Relaxed structures from a DFT study of interstitial Zn at the Ga core of the 30° Shockley partial in GaP (F-43m)

They can include metastable forms and reference structures, such as a clean host or a free molecule. Learned potentials proposed many of the starting structures, and made any amorphous part.

The defect in the dipole's cell (Ga288P288Zn, charge +1, net moment 1 μB), relaxed in r2SCAN:
577
Lattice="20.6184 -18.908 0.9328 19.5518 18.908 -0.8187 0 0 15.4207" pbc="T T T"
P 12.015 9.045 -0.343
Ga 27.618 9.831 -0.275
P 16.532 5.897 -0.174
Ga 25.434 6.676 -0.194
P 18.739 9.033 -0.156
P 25.409 9.031 -0.199
Ga 14.26 9.823 -0.224
Ga 20.966 9.815 -0.15
P 14.286 12.191 -0.2
P 21.066 2.742 -0.064
Ga 16.596 3.54 -0.109
Ga 23.279 3.532 -0.088
P 23.219 5.889 -0.143
Ga 18.763 6.675 -0.143
P 20.969 12.175 -0.117
Ga 16.531 12.966 -0.127
Ga 23.189 12.959 -0.144
P 23.212 15.319 -0.072
Ga 21.175 0.384 0.048
P 16.595 15.328 -0.043
Ga 18.837 16.131 -0.019
P 12.471 -0.442 0.141
Ga 14.625 0.397 0.054
Ga 25.821 -2.757 0.236
Ga 12.493 -2.808 0.278
P 28.166 -6.672 0.39
P 30.422 -3.457 0.397
Ga 10.315 -6.058 0.451
Ga 30.406 -5.849 0.483
P 10.346 -3.744 0.457
P 8.069 -6.737 0.571
Ga 5.864 -2.789 0.689
Ga 32.689 -2.721 0.813
P 5.908 -0.412 0.824
Ga 3.761 0.425 0.928
P 39.649 -0.408 1.06
Ga 37.452 0.401 1.122
P 32.856 -0.355 1.213
P 4.06 2.773 1.155
Ga 6.33 3.543 1.22
P 6.385 5.905 1.32
Ga 33.171 3.605 1.44
P 33.198 5.951 1.475
Ga 8.639 6.661 1.501
P 9.214 -0.602 1.617
P 10.985 2.697 1.626
P 30.953 2.876 1.608
Ga 28.752 6.735 1.616
P 28.742 9.078 1.632
Ga 10.894 9.856 1.56
Ga 13.212 3.531 1.733
P 13.161 5.893 1.659
P 26.555 5.904 1.726
Ga 15.399 6.677 1.739
P 15.385 9.04 1.716
Ga 24.298 9.813 1.737
P 17.721 2.747 1.842
P 24.399 2.746 1.844
Ga 26.602 3.545 1.786
P 19.882 5.889 1.793
Ga 22.104 6.672 1.785
P 22.078 9.03 1.774
Ga 17.622 9.819 1.769
P 17.638 12.181 1.803
P 24.294 12.169 1.766
Ga 19.869 12.968 1.821
P 28.886 -0.395 1.894
Ga 24.523 0.389 1.948
Ga 19.944 3.531 1.852
P 19.92 15.329 1.901
Ga 22.147 16.13 1.884
P 15.648 -0.4 2.034
P 22.316 -0.406 1.977
Ga 11.305 0.374 1.995
Ga 17.858 0.392 1.993
P 18.013 -16.14 2.12
Ga 20.239 -15.341 2.088
P 20.23 -3.545 2.109
Ga 15.776 -2.758 2.134
Ga 22.453 -2.763 2.113
P 20.297 -12.982 2.164
Ga 15.865 -12.181 2.22
Ga 22.529 -12.196 2.175
P 15.866 -9.826 2.245
P 22.55 -9.834 2.203
Ga 24.786 -9.054 2.247
Ga 18.088 -9.044 2.203
P 18.065 -6.686 2.188
P 24.777 -6.691 2.222
Ga 20.288 -5.904 2.173
P 13.572 -3.561 2.223
P 26.971 -3.539 2.204
Ga 13.612 -5.92 2.264
Ga 27.013 -5.903 2.292
Ga 9.19 -2.89 2.309
Ga 29.203 -2.723 2.253
P 29.279 -9.864 2.393
Ga 11.418 -9.073 2.372
P 11.404 -6.724 2.399
P 31.533 -6.668 2.445
Ga 30.923 0.634 2.381
Ga 6.956 -5.959 2.512
Ga 33.785 -5.909 2.647
P 6.974 -3.608 2.563
Ga 7.215 0.391 2.631
P 33.837 -3.538 2.729
Ga 36.108 -2.779 2.823
P 2.737 -0.409 2.861
Ga 0.542 0.404 2.917
P 36.338 -0.418 3.023
Ga 34.156 0.386 3.149
P 7.499 2.71 3.135
P 34.25 2.766 3.329
Ga 32.097 6.724 3.424
Ga 9.779 3.445 3.479
P 9.774 5.836 3.46
P 29.858 6.018 3.539
P 12.015 9.043 3.513
Ga 29.873 3.698 3.56
Ga 12.012 6.663 3.562
Ga 14.257 9.828 3.63
Ga 27.629 9.838 3.577
P 14.349 2.742 3.703
P 27.72 2.757 3.704
Ga 16.586 3.53 3.75
P 16.526 5.89 3.682
P 23.226 5.892 3.71
Ga 18.759 6.672 3.714
Ga 25.44 6.685 3.659
P 18.74 9.032 3.699
P 25.415 9.041 3.654
Ga 20.968 9.818 3.705
P 14.278 12.198 3.655
P 20.98 12.18 3.737
Ga 16.523 12.969 3.731
Ga 23.205 12.969 3.71
Ga 27.79 0.378 3.841
P 21.071 2.744 3.788
Ga 23.282 3.534 3.766
P 16.578 15.332 3.819
P 23.258 15.334 3.78
Ga 18.818 16.13 3.84
P 18.999 -0.403 3.912
P 25.6 -0.408 3.91
Ga 14.473 0.392 3.933
Ga 21.203 0.388 3.895
P 21.335 -16.137 4.01
Ga 23.574 -15.339 4.022
Ga 19.112 -2.76 4.028
P 12.23 -0.417 4.04
Ga 16.912 -15.34 4.065
P 16.963 -12.979 4.133
P 23.641 -12.979 4.106
Ga 19.187 -12.192 4.1
P 19.199 -9.831 4.128
Ga 21.427 -9.049 4.127
P 21.409 -6.689 4.11
Ga 16.952 -5.906 4.117
Ga 23.64 -5.911 4.135
P 23.584 -3.551 4.063
P 16.899 -3.548 4.058
Ga 12.439 -2.771 4.138
Ga 25.811 -2.76 4.098
Ga 25.884 -12.2 4.17
P 25.915 -9.833 4.188
Ga 14.759 -9.049 4.184
P 14.737 -6.696 4.175
P 28.17 -6.669 4.245
P 30.439 -3.448 4.247
P 12.546 -9.844 4.267
Ga 28.159 -9.049 4.294
Ga 10.26 -5.901 4.315
Ga 30.412 -5.841 4.336
P 10.221 -3.51 4.327
P 8.06 -6.718 4.426
Ga 5.936 -2.79 4.538
P 6.189 -0.422 4.633
Ga 32.728 -2.741 4.667
Ga 3.943 0.397 4.751
P 39.585 -0.409 4.928
Ga 31.003 0.628 4.851
Ga 37.389 0.402 4.997
P 4.09 2.76 5.001
P 33.059 -0.414 5.079
Ga 6.348 3.532 5.06
P 6.394 5.898 5.163
Ga 33.191 3.62 5.282
P 33.209 5.963 5.334
Ga 8.643 6.661 5.349
P 30.988 2.889 5.439
Ga 10.894 9.858 5.414
P 10.942 2.673 5.505
P 13.149 5.876 5.519
Ga 28.748 6.743 5.489
P 28.741 9.084 5.494
Ga 13.192 3.507 5.598
Ga 26.596 3.549 5.619
P 19.884 5.888 5.647
P 26.552 5.908 5.58
Ga 15.391 6.669 5.593
Ga 22.106 6.671 5.638
P 15.381 9.034 5.568
P 22.077 9.028 5.628
Ga 17.62 9.815 5.622
Ga 24.297 9.808 5.593
P 24.289 12.163 5.626
P 29.043 -0.352 5.747
P 17.726 2.747 5.693
P 24.393 2.747 5.699
Ga 19.948 3.531 5.705
P 17.639 12.178 5.653
Ga 19.871 12.967 5.671
P 19.926 15.33 5.745
Ga 22.153 16.135 5.723
P 15.67 -0.405 5.831
P 22.296 -0.408 5.847
Ga 17.873 0.392 5.814
Ga 24.494 0.389 5.821
Ga 20.228 -15.339 5.946
P 18 -16.139 5.978
P 20.293 -12.979 6.02
Ga 22.524 -12.189 6.032
P 18.064 -6.684 6.049
Ga 20.288 -5.904 6.032
P 13.575 -3.566 6.044
P 20.228 -3.546 5.97
Ga 15.779 -2.762 5.973
Ga 22.449 -2.764 5.972
Ga 11.175 0.365 6.045
Ga 15.872 -12.174 6.076
P 15.869 -9.821 6.105
P 22.55 -9.828 6.058
Ga 18.09 -9.041 6.062
Ga 24.787 -9.048 6.104
P 24.783 -6.683 6.077
Ga 13.616 -5.924 6.103
Ga 27.022 -5.891 6.146
P 26.991 -3.522 6.055
Ga 29.229 -2.693 6.098
P 29.281 -9.866 6.246
Ga 11.418 -9.076 6.194
P 11.407 -6.729 6.191
P 31.531 -6.667 6.301
Ga 6.95 -5.971 6.379
Ga 9.158 -2.887 6.377
Ga 33.783 -5.914 6.514
P 6.95 -3.624 6.457
P 33.831 -3.548 6.607
P 2.767 -0.401 6.65
Ga 36.094 -2.77 6.69
Ga 0.564 0.405 6.723
Ga 7.084 0.409 6.685
P 36.284 -0.406 6.919
Ga 34.086 0.425 7.041
P 7.462 2.738 7.012
P 9.157 -0.596 7.063
P 34.244 2.787 7.189
Ga 9.756 3.465 7.348
P 9.765 5.848 7.318
Ga 32.09 6.735 7.279
Ga 29.878 3.618 7.386
P 29.87 5.966 7.386
Ga 12.009 6.666 7.417
P 12.015 9.045 7.367
Ga 27.619 9.83 7.435
P 27.704 2.777 7.547
P 16.532 5.897 7.536
Ga 25.435 6.676 7.516
P 25.409 9.031 7.511
Ga 14.26 9.821 7.486
P 14.287 12.189 7.509
Ga 27.852 0.425 7.63
P 14.372 2.742 7.556
P 21.067 2.742 7.646
Ga 16.596 3.541 7.601
Ga 23.28 3.532 7.622
P 23.22 5.889 7.568
Ga 18.763 6.675 7.567
P 18.739 9.033 7.553
Ga 20.966 9.815 7.56
P 20.969 12.175 7.593
Ga 16.53 12.967 7.583
Ga 23.189 12.959 7.566
P 23.212 15.318 7.638
P 25.652 -0.396 7.737
P 16.595 15.329 7.665
Ga 18.837 16.132 7.691
P 18.963 -0.4 7.776
Ga 14.626 0.397 7.764
Ga 21.176 0.385 7.759
P 21.342 -16.138 7.855
Ga 16.911 -15.338 7.926
Ga 23.582 -15.342 7.865
P 16.883 -3.542 7.915
P 23.594 -3.545 7.916
Ga 19.1 -2.757 7.884
Ga 25.822 -2.751 7.944
P 12.471 -0.442 7.852
P 16.964 -12.978 7.99
P 23.644 -12.982 7.952
Ga 19.188 -12.191 7.957
Ga 25.889 -12.21 8.018
P 19.203 -9.831 7.984
P 25.916 -9.84 8.041
Ga 14.749 -9.044 8.041
Ga 21.43 -9.047 7.984
P 14.723 -6.688 8.034
P 21.415 -6.687 7.965
Ga 16.942 -5.901 7.974
Ga 23.646 -5.905 7.989
Ga 12.493 -2.808 7.989
P 12.527 -9.82 8.123
Ga 28.158 -9.053 8.148
P 28.167 -6.673 8.1
P 30.426 -3.454 8.104
Ga 10.315 -6.059 8.162
Ga 30.407 -5.845 8.193
P 10.346 -3.744 8.168
P 8.069 -6.738 8.282
Ga 5.864 -2.79 8.399
Ga 32.696 -2.718 8.527
P 5.909 -0.412 8.534
Ga 3.761 0.425 8.638
P 39.648 -0.408 8.769
Ga 37.449 0.399 8.825
P 32.892 -0.366 8.922
P 4.06 2.773 8.866
Ga 6.33 3.543 8.93
P 6.385 5.905 9.03
Ga 33.174 3.611 9.145
P 33.202 5.957 9.185
Ga 8.639 6.661 9.211
P 9.215 -0.602 9.327
P 10.985 2.697 9.336
P 30.955 2.905 9.312
Ga 28.753 6.736 9.324
P 28.742 9.08 9.344
Ga 10.894 9.856 9.27
Ga 13.212 3.531 9.444
P 13.161 5.893 9.369
P 26.556 5.907 9.436
Ga 15.399 6.677 9.449
P 15.385 9.04 9.427
Ga 24.298 9.813 9.447
Ga 26.604 3.548 9.487
P 19.882 5.889 9.503
Ga 22.104 6.673 9.495
P 22.078 9.03 9.484
Ga 17.622 9.818 9.479
P 17.638 12.18 9.512
P 24.294 12.169 9.476
Ga 19.869 12.967 9.531
P 28.885 -0.396 9.593
P 17.721 2.748 9.552
P 24.401 2.748 9.554
Ga 19.944 3.531 9.562
P 19.92 15.329 9.61
Ga 22.147 16.13 9.594
P 15.649 -0.399 9.745
P 22.319 -0.405 9.689
Ga 11.305 0.374 9.706
Ga 17.858 0.393 9.703
Ga 24.527 0.391 9.654
P 18.014 -16.141 9.829
Ga 20.238 -15.342 9.798
P 20.232 -3.544 9.82
Ga 15.777 -2.757 9.845
Ga 22.454 -2.762 9.823
Ga 30.944 0.632 9.814
P 20.297 -12.982 9.874
Ga 15.867 -12.177 9.93
Ga 22.529 -12.196 9.886
P 22.55 -9.834 9.913
Ga 18.09 -9.042 9.913
P 18.066 -6.685 9.898
P 24.777 -6.69 9.932
Ga 20.29 -5.902 9.884
P 13.572 -3.561 9.933
P 26.972 -3.537 9.912
P 15.868 -9.823 9.955
Ga 24.786 -9.054 9.957
Ga 13.612 -5.92 9.974
Ga 27.013 -5.901 10.001
Ga 9.191 -2.89 10.019
Ga 29.204 -2.72 9.954
P 29.279 -9.865 10.103
Ga 11.418 -9.072 10.082
P 11.404 -6.724 10.11
P 31.534 -6.669 10.155
Ga 6.956 -5.96 10.222
P 6.975 -3.609 10.273
Ga 7.215 0.391 10.341
Ga 33.787 -5.918 10.359
P 33.841 -3.552 10.439
Ga 36.108 -2.782 10.533
P 2.737 -0.409 10.571
Ga 0.542 0.404 10.625
P 36.342 -0.421 10.733
Ga 34.157 0.369 10.823
P 7.499 2.71 10.845
P 34.249 2.756 11.032
Ga 32.098 6.726 11.133
Ga 9.779 3.445 11.189
P 9.774 5.835 11.17
P 12.015 9.042 11.223
Ga 29.878 3.701 11.253
P 29.859 6.021 11.251
Ga 12.012 6.662 11.272
Ga 14.258 9.825 11.342
Ga 27.629 9.838 11.288
P 14.349 2.742 11.414
P 27.722 2.767 11.41
P 16.526 5.89 11.392
P 23.225 5.893 11.421
Ga 18.759 6.672 11.424
Ga 25.44 6.686 11.368
P 18.74 9.033 11.409
P 25.415 9.042 11.365
Ga 20.968 9.818 11.415
P 14.28 12.194 11.367
P 20.98 12.18 11.447
Ga 16.524 12.965 11.441
Ga 23.205 12.969 11.421
Ga 27.796 0.394 11.526
P 21.071 2.744 11.499
Ga 16.586 3.53 11.46
Ga 23.282 3.535 11.474
P 16.58 15.328 11.527
P 23.258 15.334 11.49
P 19 -0.402 11.623
P 25.608 -0.405 11.621
Ga 14.473 0.392 11.643
Ga 21.204 0.388 11.605
Ga 18.819 16.128 11.55
P 21.335 -16.137 11.72
Ga 23.574 -15.339 11.733
Ga 19.112 -2.759 11.738
Ga 16.909 -15.344 11.773
P 16.963 -12.982 11.842
P 23.641 -12.979 11.816
Ga 19.187 -12.193 11.809
P 19.199 -9.832 11.838
Ga 21.428 -9.048 11.837
P 21.41 -6.688 11.82
Ga 16.953 -5.906 11.827
Ga 23.642 -5.909 11.845
P 16.9 -3.548 11.768
P 23.587 -3.549 11.773
Ga 12.44 -2.771 11.848
Ga 25.814 -2.757 11.805
P 12.23 -0.417 11.75
Ga 25.884 -12.2 11.881
P 25.915 -9.833 11.899
Ga 14.76 -9.049 11.895
P 14.738 -6.696 11.886
P 12.547 -9.843 11.978
Ga 28.159 -9.049 12.004
P 28.171 -6.668 11.954
Ga 10.26 -5.9 12.026
Ga 30.412 -5.842 12.045
P 10.221 -3.51 12.038
P 30.438 -3.447 11.954
P 8.06 -6.717 12.138
Ga 5.936 -2.79 12.248
P 6.188 -0.422 12.344
Ga 31.028 0.634 12.284
Ga 32.73 -2.748 12.369
Ga 3.943 0.397 12.461
P 39.587 -0.41 12.638
Ga 37.394 0.402 12.7
P 4.09 2.76 12.711
P 33.062 -0.415 12.777
Ga 6.348 3.531 12.771
P 6.394 5.899 12.874
Ga 33.193 3.611 12.983
P 33.206 5.955 13.042
P 30.988 2.86 13.144
Ga 8.644 6.661 13.059
Ga 10.894 9.858 13.124
P 10.942 2.673 13.216
P 13.149 5.876 13.229
Ga 28.747 6.743 13.197
P 28.741 9.083 13.205
Ga 13.192 3.507 13.309
Ga 26.593 3.551 13.325
P 26.551 5.909 13.291
Ga 15.391 6.668 13.304
Ga 22.105 6.671 13.348
P 15.382 9.033 13.28
P 22.077 9.028 13.339
Ga 17.62 9.814 13.333
Ga 24.296 9.809 13.303
P 24.289 12.164 13.337
P 17.726 2.747 13.404
P 24.392 2.748 13.409
Ga 19.948 3.531 13.415
P 19.883 5.888 13.357
P 17.64 12.177 13.364
Ga 19.871 12.967 13.382
Ga 22.153 16.135 13.434
P 15.669 -0.405 13.542
P 29.085 -0.34 13.462
Ga 17.873 0.392 13.524
Ga 24.493 0.391 13.527
P 19.926 15.33 13.456
P 22.296 -0.408 13.556
P 18 -16.14 13.687
Ga 20.228 -15.34 13.656
P 20.293 -12.979 13.73
Ga 22.525 -12.189 13.742
Ga 20.287 -5.905 13.742
P 20.228 -3.546 13.681
Ga 15.778 -2.762 13.684
Ga 22.449 -2.764 13.681
Ga 15.871 -12.178 13.785
P 15.868 -9.824 13.815
P 22.551 -9.827 13.769
Ga 18.089 -9.043 13.771
Ga 24.788 -9.046 13.814
P 18.064 -6.685 13.759
P 24.785 -6.68 13.787
Ga 13.616 -5.924 13.814
P 13.575 -3.566 13.755
P 26.994 -3.515 13.764
Ga 29.235 -2.698 13.812
Ga 11.175 0.365 13.755
Ga 11.419 -9.076 13.904
P 11.407 -6.729 13.901
Ga 27.024 -5.887 13.855
P 29.281 -9.865 13.956
P 31.531 -6.667 14.011
Ga 6.95 -5.971 14.09
Ga 9.158 -2.887 14.087
Ga 33.783 -5.915 14.224
P 6.95 -3.624 14.167
P 33.83 -3.547 14.316
Ga 36.097 -2.78 14.399
P 2.766 -0.401 14.361
Ga 0.564 0.405 14.433
Ga 7.084 0.41 14.396
P 36.303 -0.417 14.63
Ga 34.121 0.422 14.74
P 7.462 2.738 14.722
P 9.156 -0.596 14.773
P 34.239 2.784 14.901
Zn 31.019 0.597 15.024
P 9.765 5.848 15.028
Ga 32.093 6.733 14.987
Ga 9.756 3.465 15.058
Ga 29.867 3.619 15.103
P 29.872 5.966 15.096
Ga 12.009 6.666 15.128
P 14.371 2.742 15.267
P 27.696 2.776 15.258
P 25.642 -0.404 15.447
Ga 27.833 0.424 15.353
P 18.963 -0.4 15.486
P 21.341 -16.138 15.565
Ga 16.912 -15.34 15.636
Ga 23.582 -15.342 15.575
P 16.883 -3.543 15.625
P 23.592 -3.547 15.626
Ga 19.099 -2.757 15.594
P 16.962 -12.98 15.7
P 23.644 -12.982 15.663
Ga 19.187 -12.192 15.667
Ga 25.889 -12.21 15.729
P 19.202 -9.832 15.694
Ga 21.43 -9.048 15.694
P 14.722 -6.689 15.744
P 21.414 -6.688 15.675
Ga 16.941 -5.903 15.684
Ga 23.645 -5.907 15.699
P 12.527 -9.823 15.833
P 25.916 -9.84 15.752
Ga 14.749 -9.046 15.75
Ga 28.158 -9.054 15.858
